Simulation summary

We ran r2SCAN on Ca3AuGe3 (Pmmn) and found that its E_form is -0.71 eV/atom.